Q: What does HSE give for the (100) surface of LiAuS2 (space group C2/m) (13.4 Å film)?
A: The surface energy σ is 0.2 J m-2.

Q: What does HSE give for the (001) surface of Rh2SrAs2 (space group P21/c) (t_film = 16.7 Å) (remark: doubtful: it includes the strain energy of another functional's geometry)?
A: The surface energy σ is 0.9 J m-2.